Computed values

r²SCAN+rVV10 predicts that LiNbSeS(01-18) (No. 160) has a surface energy of 1.16 J/m².

r²SCAN+rVV10 predicts that the (0001) surface of Rh3Pt2Ge (P3m1) has a surface energy of 1.72 J/m².

r2SCAN predicts that YPtAs(0001) (No. 187) has a surface energy of 1.39 J/m².

r2SCAN predicts that the (001) surface of Ti3Cu4Sn4 (P-42m) (remark: may be polar) has a surface energy of 1.36 J/m².

r2SCAN predicts that La₂Cu₂Pb(111) (No. 65) has a surface energy of 0.86 J/m².

r2SCAN predicts that the (112) surface of Bi2InTaO7 (Imma) (remark: perhaps lowered by a distortion) has a surface energy of 0.76 J/m².

r²SCAN+rVV10 gives GeTa₄Te₄(110) (No. 55) a surface energy of 0.16 J/m².

r²SCAN+rVV10 predicts that K₆Bi₂O(112) (No. 38) has a surface energy of 0.32 J/m².